Y6AsSe5 (C2/m), N substituting for Se (site 2 of 3), 1 in 15 | HSE06 | density of states within about 0.4 eV of the Fermi energy 0.344 states/eV per atom
WMoS4 (Pc), sheet, 1 layer | PET-MAD-S 1.6+D3(BJ) (machine-learned potential) | energy of cleavage 0.49 J/m²
LaO2 (Immm), Zr on the La site (Zr_La), 1 of 10 replaced | DD-PBE0 | calculated largest eigenvalue gap in the neighborhood of the Fermi level 3.052 eV | calculated occupied-unoccupied gap 3.052 eV | total spin moment per cell 1 Bohr magnetons | highest spin moment of any atom 0.394 Bohr magnetons
TiIr3O8 (R-3), N substituting for O (next to 3 Ir), 1 in 16 | SevenNet-l3i5 (machine-learned potential) | ΔE_sub 2.62 eV
FeIr2Ni8(100) (C2/m), 12.3 Å thick film | r²SCAN | surface energy 2.92 J/m²
Hf2VSnSe8 (P2/m) | r2SCAN+D3(BJ) (remark: not the ground state) | mean layer spacing 6.082 Å
Ag5Pt, (10-10) film, ~13 Å slab cut parallel to {11-20} of the hexagonal parent structure, with Cu occupying the outermost Ag sites | BLYP | density of states within about 0.2 eV of the Fermi energy 0.300 states/eV per atom
AlCaGa2InIr(001) (Pmma), 21.3 Å thick film | optB88-vdW | work function φ 3.38 eV
NiRh4Zn, (100) film, approximately 13 Å thick, indexed in the ordered unit cell, with Fe on the outermost Ni sites | HSE06 | density of states within about 0.2 eV of the Fermi energy 0.428 states/eV per atom | spin polarization ratio near the Fermi energy -31.91 % | highest spin moment of any atom 3.645 Bohr magnetons
Ti3Nb3Al10 (Cmmm), neutral Al vacancy (next to 6 Al, 2 Nb and 4 Ti), 32-atom cell, from the pure elements | rMS-RPBEl (remark: doubtful: it includes the strain energy of another functional's geometry) | formation enthalpy 2.58 eV
Al2CuNi3 (P4/mmm) | PBEsol | volume 11.4 Å³ per atom
rutile O2Ti (P42/mnm), Cr on the Ti site (Cr_Ti), 1 of 8 replaced | SOGGA | total spin moment per cell 2.001 Bohr magnetons | highest spin moment of any atom 1.878 Bohr magnetons
IrSi(010) (P21/c), 15.9 Å thick film | PBEsol | density of states within about 0.2 eV of the Fermi energy 0.252 states/eV per atom
La3Zn8In3 (C2/m), Cd substituting for In (8-fold site), 1 in 6 | r²SCAN | density of states within about 0.4 eV of the Fermi energy 0.486 states/eV per atom
AuCu2Pd2(001) (C2/m), 4.3 Å thick film | r2SCAN+SOC | calculated band gap Eg 0.00 eV
CoRh3Ru3 (R3m), Cu on the Ru site (Cu_Ru) (site 3 of 3), with 16.7% copper | PBEsol+DMFT | largest local d moment surviving at long times in the paramagnet 0.871 Bohr magnetons | largest instantaneous d-shell moment m_inst 1.693 Bohr magnetons
CaNi4Ga8 (C2/m), Ge substituting for Ga (site 3 of 4), 1 in 16 | HISS | density of states within about 0.4 eV of the Fermi energy 0.241 states/eV per atom
BaBi3 (Pm-3m) | HSE12s | calculated band gap Eg 0.00 eV
PRhTa(010) (Pnma), 5.6 Å thick film | MACE-MPA-0 (machine-learned potential) | surface energy 1.91 J/m²
Li2CaGe (Fm-3m) | SCAN+rVV10 (remark: doubtful: it includes the strain energy of another functional's geometry) | heat of formation -0.48 eV per atom
Mn2IrN (P-6m2) | HSE06 (remark: doubtful: it includes the strain energy of another functional's geometry) | heat of formation 0.76 eV per atom
InMg2N4Sb (Pmn21), Au on the Mg site (Au_Mg), 1 of 8 replaced | PBEsol+D3 | total spin moment per cell 0.999 Bohr magnetons | highest spin moment of any atom 0.277 Bohr magnetons
Sr2VNbO6 (C2/m), La substituting for Sr, 1 in 6 | PBEsol | ΔE_sub -0.39 eV
O2Pb (Pnma), Ga on the Pb site (Ga_Pb), 1 of 8 replaced | r²SCAN | density of states within about 0.4 eV of the Fermi energy 0.711 states/eV per atom
Ta5Ru6Pt (Immm) | SevenNet-l3i5 (machine-learned potential) | volume 15.8 Å³ per atom
GeHf3O8 (P2/m) | HSE06 | calculated largest eigenvalue gap in the neighborhood of the Fermi level 4.334 eV | calculated occupied-unoccupied gap 4.334 eV
SrH4N2 (I41/amd), (110) surface, 9.6 Å film | mTASK | ionisation energy 4.23 eV
AgBSe2, (110) film, approximately 8 Å thick, indexed in the ordered unit cell, with S on the outermost Se sites | HSE06 | calculated band gap Eg 2.66 eV
LiNaO2Zn(100) (C2/m), 10.5 Å thick film | HSE06 | ionisation energy 4.99 eV
gamma-N3Nb4, Se on the N site (Se_N) (site 1 of 2), 1 of 15 replaced | r²SCAN | density of states within about 0.4 eV of the Fermi energy 0.395 states/eV per atom
BrTe2ThTl(010) (P21/m), 4.4 Å thick film | r²SCAN | calculated band gap Eg 2.06 eV
Cu4RhSc (F-43m), neutral antisite Sc on the Cu sublattice (Sc_Cu), calculated in a cell of 24 atoms | HSE06 | density of states within about 0.4 eV of the Fermi energy 0.442 states/eV per atom